When tetragonal Pb6MgSe7 in I4/mmm is calculated with SevenNet-0 (machine-learned potential) (remark: without LO-TO splitting), the highest-frequency Γ mode without LO–TO splitting is 251 cm^-1.
We ran r2SCAN on orthorhombic CaCdCu4O6 in Pmm2 (+3% biaxial strain parallel to (100), zero out-of-plane strain) (remark: without LO-TO splitting) and found that its highest-frequency Γ mode without LO–TO splitting is 594 cm^-1.
We ran r²SCAN+rVV10 on monoclinic SnPbS2 in Pm and found that its mass density is 6.485 g cm⁻³, its mean nearest-neighbour distance is 2.642 angstrom, its lattice constant a is 4.226 angstrom, its b-axis lattice constant is 4.093 angstrom, its cell parameter along the c axis is 6.017 angstrom and its β angle of the conventional unit cell is 106.4 degrees. When SnPbS2 (teallite, Pnma) is measured, the density is 6.4 g/cm³.
When KNa2As in Pmmn is calculated with LDA (remark: doubtful: the gap is so narrow that the bands may be inverted), the m_e* is 0.07 m_0.
We ran PBEsol on CuAuIn in Imma and found that its min. optical phonon freq. at Γ (imag. as negative) is -31.34 cm^-1.
We ran PBEsol on rhombohedral In2Ga3AsBi4 in R3m (remark: doubtful: the k-mesh, or the interpolation on it, may be too coarse; metallic, and in good metals electrons carry most of the heat; the lattice part leaves out scattering by electrons, so may be too high) and found that its Tr(κ_L)/3 at room temperature is 2.206 W/mK, its lattice contribution to the thermal conductivity normal to the c axis at room temperature is 2.616 W/mK, its lattice thermal conductivity parallel to c (300 K) is 1.385 W/mK and its orientation-averaged phonon thermal conductivity at room temperature for isotopically pure material is 2.211 W/mK.
When hexagonal AgCu2Ga in P-6m2 (with the lattice vectors of AgCu2Al) is calculated with mBEEF, the density of electronic states g(E) within roughly 0.2 eV on either side of the Fermi level is 0.211 states/eV per atom and the average Fermi velocity is 10.24 10⁵ m/s.
When rhombohedral SiSbTe3 in R-3 is calculated with LDA, the ΔH_f is -0.10 eV/atom.
When monoclinic ordered Mg0.25Cd0.75Te in C2/m is calculated with HSE06 (remark: doubtful: the cells may differ in a second way, such as a distortion that only some of them made, so their differences needn't come from the stated change), the computed bandgap energy is 0.35 eV.
When rhombohedral BaMgAuAg in R3m is calculated with r2SCAN, the basal-plane ρ_e-ph at room temperature is 14.22 micro-ohm cm, the e-ph resistivity at room temperature (I ∥ c) is 34.27 micro-ohm cm, the electron-phonon coupling constant λ is 0.344 and the 300 K electron mean free path is 9.514 nm.
When Y4HfZrZn6 in C2/m is calculated with MACE-MPA-0 (machine-learned potential), the bulk modulus B is 66 GPa.
We ran r2SCAN on monoclinic Rb2Cd2OSe2 in C2/m and found that its computed bandgap energy is 1.87 eV.
When monoclinic In2AlAs2Sb in Cm is calculated with PET-OMat-S (machine-learned potential), the G_H is 25.82 GPa, the aggregate Young's modulus Y (VRH) is 65.79 GPa, the Poisson's ratio (Hill) is 0.274, the empirical Vickers hardness estimate is 3.899 GPa, the v_L (polycrystal) is 4.091 km/s and the transverse elastic wave velocity in the polycrystal is 2.283 km/s.
When monoclinic InAlGaP3 in Cc is calculated with r2SCAN (remark: doubtful), the m_e* is 0.37 m_0.
When rhombohedral LuLiSTe in R-3m is calculated with PBEsol, the bulk modulus B is 51 GPa.
When gamma-nitrate of potash (-0.5% (10-10) biaxial strain) is calculated with r²SCAN+D3(BJ), the m_e* is 2.90 m_0.